MgHfNbAg intermetallic (P4mm, tetragonal); TM; DOS within ~0.2 eV of E_F 0.698 states/eV per atom; mean Fermi velocity ⟨v_F⟩ 3.680 10⁵ m/s
LaAu4In3 intermetallic (P4/mmm, tetragonal); r2SCAN; DOS within ~0.2 eV of E_F 0.465 states/eV per atom